First-principles data

compound; symmetry; theory; result
A15 Ti3Au; -; LDA; enthalpy of formation -0.44 eV/atom
orthorhombic RbAuH2I4; I222; vdW-DF3-opt2; enthalpy of formation -0.56 eV/atom
tetragonal Ca2La4Sn2AsN; I4/mmm; MS0; atomic volume 29.8 Å3/atom
trigonal Cs3RbNa2P2; P3m1; SG4; atomic volume 37.2 Å3/atom
triclinic Li2MgGeSe3S; P1; r2SCAN; "minimum optical phonon frequency ω_min at the Γ point (imaginary modes negative) 76.49 cm-1; mean high-frequency relative permittivity 4.644; directionally averaged long-wavelength refractive index 2.155"
RhInBr6; C2; HSE06+D3; minimum optical phonon frequency ω_min at the Γ point (imaginary modes negative) 60.84 cm-1
Cd4ZnSe5; I-4m2; AM05; reciprocal of the direction-averaged inverse hole effective mass 0.185 m_0
BeInAlSe2S2; C2; MACE-MPA-0 (machine-learned potential); enthalpy of formation -0.79 eV/atom